First-principles data

Within DFT (PBEsol), a (100)-oriented Sr2Cu2ZnO2Se2 surface [I4/mmm] (8.1 Å film) is found to have an electron affinity (EA) of 3.5 eV.
Within DFT (r2SCAN), the (001) face of protactinium tetrachloride (PaCl4) [I41/amd] (9.4 Å film) is found to have an electron affinity (EA) of 4.8 eV.
a (110)-oriented K5AuCl4 surface [C2/m] (12.6 Å film) was studied in HSE12s+SOC, where its electron affinity (EA) equals 1.5 eV.
The (0001) surface of NpBr3 [P63/m] (8.7 Å film) was studied in PBEsol+SOC, where its electron affinity (EA) equals 4.5 eV.
Within DFT-LDA, a sheet of Hf2SnSe6 [P-31m] (1 layer) is found to have an electron affinity (EA) of 5.9 eV.
Within DFT (PBEsol), a (001)-oriented ordered Ga0.2Al0.8N surface [Immm] (14.4 Å film) is found to have an electron affinity (EA) of 3.5 eV.
Within HSE12, a (100)-oriented CaB2C2 surface [I4/mcm] (5.3 Å film) is found to have an electron affinity (EA) of 2.3 eV.
a (001)-oriented K2CdGeSe4 surface [I-42m] (6.8 Å film) was studied in hybrid DFT (HSE06), where its electron affinity (EA) equals 5.1 eV.
A thin film exposing the (100) face of RbCaSb (about 11 Å thick, with Sr for the outermost Ca) was studied in HSEsol, where its electron affinity (EA) equals 1.8 eV.
Within HSE12, a (11-20)-oriented Al5P2As2Sb surface [R3m] (4.0 Å film) is found to have an electron affinity (EA) of 3.4 eV.
Within hybrid DFT (HSE06), a (010)-oriented Cs2Pb2STe2 surface [C2/m] (13.1 Å film) is found to have an electron affinity (EA) of 2.0 eV.
Within TASK, a (110)-oriented ordered Sn0.25Si0.25Ge0.5 surface [Imm2] (11.8 Å film, hydrogen-capped) is found to have an electron affinity (EA) of 3.0 eV.
Within N12, a (100)-oriented Bi3SbS6 surface [Cmc21] (10.9 Å film) (remark: doubtful: the cells may differ in a second way, such as a distortion that only some of them made, so their differences needn't come from the stated change) is found to have an electron affinity (EA) of 3.2 eV.
a (100)-oriented KO3I surface [P21/m] (8.3 Å film) was studied in hybrid DFT (HSE06), where its electron affinity (EA) equals 2.5 eV.
a (010)-oriented LuHOSe surface [P21/m] (7.8 Å film) was studied in DFT (r2SCAN), where its electron affinity (EA) equals 2.1 eV.
a (11-20)-oriented Mg2Zn3STe4 surface [R3m] (8.6 Å film) was studied in DFT (PBEsol), where its electron affinity (EA) equals 3.4 eV.
Within HSEsol, a (100)-oriented Ag5F4Br surface [I4/m] (11.7 Å film) is found to have an electron affinity (EA) of 4.6 eV.
The (001) face of lanthanum diarsenide (LaAs2) [P21/c] (20.3 Å film) was studied in MS-B86bl, where its electron affinity (EA) equals 3.1 eV.
Within MS2, the (010) surface of Al5As2Sb3 [Cm] (8.4 Å film) is found to have an electron affinity (EA) of 4.2 eV.
An isolated sheet of In3GaTe2Se2 was studied in vdW-DF-cx (remark: doubtful), where its electron affinity (EA) equals 4.6 eV.
a (100)-oriented ordered ZnSe0.2Te0.8 surface [I-4m2] (4.2 Å film) was studied in hybrid DFT (HSE06), where its electron affinity (EA) equals 3.1 eV.
Within mBEEF, a (100)-oriented Na3Tl2Br5 surface [C2/m] (12.6 Å film) is found to have an electron affinity (EA) of 2.8 eV.
The (100) surface of In3GaP4 [I-42m] (11.5 Å film) was studied in DFT (r2SCAN), where its electron affinity (EA) equals 4.0 eV.
a (110)-oriented Ba2SrCl6 surface [Immm] (8.2 Å film) was studied in HISS, where its electron affinity (EA) equals 1.4 eV.
Within r2SCAN+rVV10, an isolated sheet of CoCrS2Br2 [P21/m] (1 layer) is found to have an electron affinity (EA) of 5.7 eV.
a (11-20)-oriented ordered AlAs0.5Sb0.5 surface [P3m1] (10.4 Å film) was studied in DFT-LDA, where its electron affinity (EA) equals 4.1 eV.
The (110) surface of In3As2Sb [Cmc21] (4.3 Å film) was studied in mTASK, where its electron affinity (EA) equals 2.6 eV.
Within DFT (PBEsol), the (001) face of barium sulfate (BaSO4) [Pnma] (7.1 Å film) is found to have an electron affinity (EA) of 1.4 eV.
Se substituting for Br in a sheet of Sc2O2ClBr (1 in 4) was studied in hybrid DFT (HSE06) (remark: doubtful), where its electron affinity (EA) equals 6.0 eV.
The (100) surface of SiGe [C2] (7.9 Å film, hydrogen-capped) was studied in DFT (PBEsol), where its electron affinity (EA) equals 3.4 eV.
a (100)-oriented Sr2HfTe4 surface [Pbam] (8.2 Å film) was studied in DFT (PBEsol), where its electron affinity (EA) equals 3.5 eV.
a (100)-oriented BeCd3S4 surface [I-42m] (14.0 Å film) was studied in EV93, where its electron affinity (EA) equals 4.7 eV.